Calculated properties

[HSE06 on r2SCAN geometries] P63mc phase of AlN incorporating 1.3×10²¹ Y atoms per cm³ in place of 2.78% of its Al atoms, periodic array of neutral dopants, at the undoped r2SCAN lattice, no spin-orbit coupling (remark: not checked against measurements; other states lie between the host-like edges): calculated doped-supercell band gap (filled to empty bands, sampled k-points) = 5.501 eV
[HSE06 on r2SCAN geometries] P63mc phase of GaN incorporating 2.7×10²¹ Bi atoms per cm³ in place of 6.25% of its N atoms, periodic array of neutral dopants, at the undoped r2SCAN lattice, no spin-orbit coupling (remark: not checked against measurements; other states lie between the host-like edges): calculated doped-supercell band gap (filled to empty bands, sampled k-points) = 0.316 eV
[HSE06 on r2SCAN geometries] W_Ge-doped rutile-type GeO2 (P42/mnm) at 6.25% Ge-site occupancy (2.2×10^21 cm^-3), periodic array of neutral dopants, at the undoped r2SCAN lattice, site symmetry mmm, no spin-orbit coupling (remark: not checked against measurements; another form is close in energy, and other methods may prefer it; other states lie between the host-like edges): calculated doped-supercell band gap (filled to empty bands, sampled k-points) = 0.866 eV